First-principles data

SrNiPtZn₂ (#63) by MACE-MPA-0 (machine-learned potential) → formation energy per atom -0.45 eV atom⁻¹
Zr₂PtPdGe₂ (#187) by DFT-PBEsol → formation energy per atom -0.86 eV atom⁻¹
LiYSSe (#160) by DFT (r2SCAN) → volume 21.8 Å^3/atom
LaHf₂Zn₃In₆ (#12) by PET-MAD-S 1.6 (machine-learned potential) → volume 21.3 Å^3/atom